{"compound": "hydroxylated α-cristobalite SiO₂(101) (4.9 OH/nm², single silanols)", "system": "etch step (*O)2SiF2 + HCl(g) + NH3(g) → (*O)SiClF2 + *OH + NH3(g) (HCl breaking the Si-O back bond, with NH3 as the proton's relay; once the site has reacted with 1 HF), A_cell = 1.63 nm²", "method": "HSE06-D3(BJ)//r2SCAN+rVV10 with a CCSD(T) cluster correction", "remark": "r2SCAN+rVV10 missed its lab check on barriers; a higher saddle may lie on the way; the saddle covers only a later part of the step", "transition-state energy relative to the separated reactants [eV]": -0.21}